Q: What does TASK on r2SCAN geometries give for F-43m 3C-SiC with S impurities filling 3.12% of the C sites (N_S = 1.5×10²¹ cm⁻³) (periodic array of neutral dopants, at the undoped r2SCAN lattice, no spin-orbit coupling) (remark: the same calculation in HSE06 missed its lab check)?
A: The calculated change in the band gap (undoped host with as many electrons in jellium) is -0.087 eV, the optical effective mass (undoped host with as many electrons in jellium) is 0.382 m_e and the unscreened plasma energy (undoped host with as many electrons in jellium) is 3.30 eV.

Task: estimate the r2SCAN+rVV10 result for the band of the Si-O stretch of OH bonded to Hf and Si (one mode per cell) at the reacting site before the step O-H* + O-HfI3* → (O)2HfI2* + HI (earlier: HfI4 binds at O-H and loses I as HI) on a-SiO2 with 4.1 surface OH sites per nm² (1.5 nm² cell) (remark: such values missed their lab check in r2SCAN+rVV10; one small patch, and a learned potential made the glass).
Answer: harmonic wavenumber 865 cm-1

Task: estimate the LC-ωPBE-D3(BJ)/SMD//B3LYP-D4 result for acid hydrolysis of the Si–F bond in Si(OH)3-F by aqueous H3O⁺ (1 further explicit water, etchant at 1 mol/L, associative path) (remark: this method missed its lab check; the change with temperature is unreliable; with so few waters the barrier may be far off).
Answer: log10 of the Eyring rate per bond in s⁻¹ (80 °C, 1 mol/L of etchant) -5.3 and log10 of the Eyring rate per bond in s⁻¹ (160 °C, 1 mol/L of etchant) -3.3

Task: estimate the DFT (PBEsol) result for the band of the Si-H stretch of SiH3 bonded to Si (one mode per cell) at the reacting site after the step Si2H6(g) → SiH3* + SiH3* (at two bonded surface atoms (bare Si and bare Ge)) on otherwise H-covered Si(110) (1.3 nm² cell) (remark: not checked against measurements; the product may have lower forms).
Answer: infrared intensity (per cell, field normal to the surface) 0.0 km/mol